Silicon-site boron (site 3 of 6) in trigonal ordered Ge0.25Si0.75 (P3m1) (1 out of 24) was studied in PET-OMat-S (machine-learned potential), where its substitution energy equals 0.72 eV. Within PBEsol, monoclinic MgN6Ti5 (C2/m) (remark: without LO-TO splitting) is found to have an ω_max(Γ) of 642 cm-1.